Si(100)(2×1) with two F atoms per dimer (one on each Si), etch step (*O)(*Si)(*SiF)SiF + HF(g) → (*O)(*Si)SiF2 + *SiHF (HF breaking the Si-Si dimer bond; O inserted in one of its back bonds), 1.18 nm² cell by r²SCAN+rVV10 (remark: not checked against measurements) → adsorption energy ΔE_ads of the unreacted species (more negative = more strongly bound) -0.47 eV